## gaseous BiH⁻, doublet, anion of: bismuth monohydride
ωB97X-D3(BJ) results
Bi-H distance: 1.807 Å

## gaseous BiH2(nPr)
PBE0-D3(BJ) results
Bi-H distance (centre to ligand): 1.790 Å
Bi-C distance (centre to ligand): 2.261 Å
intrinsic atomic orbital charge on the central Bi: 0.41 e
Bader charge on the central Bi: 0.85 e

## gaseous BiH, name: bismuth monohydride
ωB97X-D3(BJ) results
Bi-H distance: 1.783 Å

## gaseous BiH2Cl
PBE0-D3(BJ) results
Bi-H distance (centre to ligand): 1.791 Å
Bi-Cl distance (centre to ligand): 2.449 Å
intrinsic atomic orbital charge on the central Bi: 0.62 e
Bader charge on the central Bi: 1.10 e